First-principles data

Formula	System	Functional	Remark	Quadrupole coupling C_Q of ¹⁷O [MHz]
amorphous In-Ga-Zn oxide (In:Ga:Zn = 1:1:2)	O atom (bonded to 2 In and 1 Zn; 2.68 Å from the defect) at interstitial H (charge +1; as a hydroxyl; nearest metals Zn at 2.2 Å, Zn at 2.5 Å, Zn at 2.5 Å, In at 2.7 Å and Zn at 3.1 Å)	LAK on r2SCAN geometries	such values missed their lab check; a learned potential made the glass	4.51